First-principles data

[r2SCAN meta-GGA] CaRuZn (Imma): L* = 81, CIELAB red-green coordinate a* = -1, b* = 2, CIELAB chroma = 2
[r2SCAN meta-GGA] TiNb2Zn (#99): electronic density of states at the Fermi level N(EF) = 0.83 per eV per atom
[r2SCAN meta-GGA] YScCu2Si2 (#164): modulus of elasticity in shear = 66.1 GPa, E = 164 GPa, lateral contraction ratio ν = 0.24, D_calc = 5.12 g/cm3, inverse volume compressibility = 98.4 GPa, A^U = 0.85
[r2SCAN meta-GGA] Mg3Pd2In2 (#166): avg. Bader charge (Mg) = 1.53 e, avg. Bader charge (Pd) = -1.97 e, avg. Bader charge (In) = -0.33 e
[r²SCAN+rVV10] antifluorite potassium polonide: ΔEf = -1.1 eV/atom
[r2SCAN meta-GGA] Mg4AuBi (#123): absorptive part of the interband relative permittivity at 3 eV = 13, absorptive part of the interband relative permittivity at 5 eV = 4.2
[r²SCAN+rVV10] LaSc4Te6 (#63): avg. Bader charge (La) = 1.68 e, avg. Bader charge (Sc) = 1.57 e, avg. Bader charge (Te) = -1.32 e
[r²SCAN+U shifted to the HSE06 gap] V2O3F3 (P1): refractive index n (λ → ∞) = 2.08, high-frequency relative permittivity = 4.34, n at 589 nm = 2.22, Δn(λ → ∞) = 0.309, birefringence at a wavelength of 589 nm = 0.375, photon energy at which the direct absorption coefficient reaches 1 μm⁻¹ = 2.66 eV
[r²SCAN shifted to the HSE06 gap] SrZn2(AsO4)2 (#14): photon energy at which the direct absorption coefficient reaches 1 μm⁻¹ = 5.45 eV, calculated onset energy in excess of the band gap Eg = 0.37 eV, photon energy at which the direct absorption coefficient reaches 10 μm⁻¹ = 6.00 eV, 589 nm absorption coefficient due to k-conserving transitions = 0.00 per μm, ideal PCE at 0.5 μm absorber thickness (direct transitions only) = 0.0 %
[r²SCAN+rVV10] CrTe2F (#166): calculated E_gap = 0.0 eV
[r2SCAN meta-GGA] TiNb6Mn2 (#12): C46 = 1.2 GPa
[r²SCAN+rVV10] K2U2TiTe6 (C2/m): calculated Eg^SOC = 0.00 eV
[r2SCAN meta-GGA] SrCo2In9 (#191): PDOS(EF) of strontium 4d orbitals per eV per atom of Sr = 0.18, PDOS(EF) of cobalt 3d orbitals per eV per atom of Co = 0.42, PDOS(EF) of indium 5s orbitals per eV per atom of In = 0.031, PDOS(EF) of indium 5p orbitals per eV per atom of In = 0.12
[r2SCAN meta-GGA] Al3Ge (#221): PDOS(EF) of aluminum 3p orbitals per eV per atom of Al = 0.23, PDOS(EF) of germanium 4s orbitals per eV per atom of Ge = 0.099, PDOS(EF) of germanium 4p orbitals per eV per atom of Ge = 0.21
[r2SCAN meta-GGA] TaNb4V (P-3m1): average QTAIM atomic volume of Ta = 19.5 Å³, average QTAIM atomic volume of Nb = 17.9 Å³, average QTAIM atomic volume of V = 13.8 Å³
[r2SCAN meta-GGA] Zr4V4Ni3Ru (#38): saturation magnetisation μ_0M_s = 0.20 T, degree of spin polarisation at the Fermi energy = -6 %